DFT results

We ran r2SCAN meta-GGA on a hexagonal TaNb3C2N2(11-20) slab in P-6m2 (7.5 Å film) and found that its surface energy is 3.13 J/m². We ran optB88-vdW on Ni incorporated on the Sc sublattice in rock-salt ScS (1 in 16) and found that its density of states within about 0.4 eV of the Fermi level is 0.524 states/eV per atom. We ran r2SCAN+rVV10 on a tetragonal Hf4Fe(100) slab in I4/m (3.8 Å film) and found that its work function is 3.88 eV. When trigonal Cu2Al3 in P-3m1 is calculated with TM, the density of states within about 0.4 eV of the Fermi level is 0.258 states/eV per atom. We ran r2SCAN meta-GGA on Zr incorporated on the W sublattice (site 1 of 2) in orthorhombic W2Ru5Co in Amm2 (1 in 8) and found that its substitution energy is -0.05 eV. We ran HSE06 hybrid DFT on In2S3 in I41md and found that its calculated widest gap near the Fermi level is 2.925 eV and its calculated gap between filled and empty levels is 2.925 eV. Experiment gives In2S3 (I41/amd) a band gap of 2.1 eV. We ran rMS-RPBEl on the neutral Si vacancy in orthorhombic Ag3SiTe4 in Pmn2_1 (32-atom cell) and found that its density of states within about 0.4 eV of the Fermi level is 0.490 states/eV per atom. When the neutral In vacancy in tetragonal Ca4InSb in P4/mmm (24-atom cell) is calculated with r2SCAN meta-GGA, the mean outward shift of the defect site's first shell of neighbours is 0.095 Å and the largest shift of a host atom is 0.103 Å.